Calculated properties

1. pristine Si(100) in the p(2×2) buckled-dimer reconstruction after an uptake of 1.7 HBr nm⁻², recoil ejection of H from the surface, T = 0 K, cell area A = 1.18 nm², outward recoil ⊥ surface, H bound to 1 surface Si, height −0.64 Å relative to the topmost atom: r2SCAN pre-kick H-Si surface-attachment bond length 1.49 angstrom, net Bader charge of the kicked hydrogen atom prior to recoil -0.60 e